Within HSE06, cubic Ti2RhZn (Fm-3m, cubic) is found to have an atomic volume of 15.0 A^3/atom.